Within r2SCAN+rVV10, a substrate-free HfO2 film 5 cation layers thick, cut parallel to the (001) plane of the tetragonal P42/nmc crystal (indices defined for lattice constants 3.6, 3.6, 5.2 Å, nothing adsorbed) (remark: not checked against measurements; it may have no barrier to the lower form; only metastable) is found to have a spacing between cation layers 1 and 2 (counted from the surface, mean of both faces) of 2.625 Å and a spacing between cation layers 2 and 3 (counted from the surface, mean of both faces) of 2.606 Å.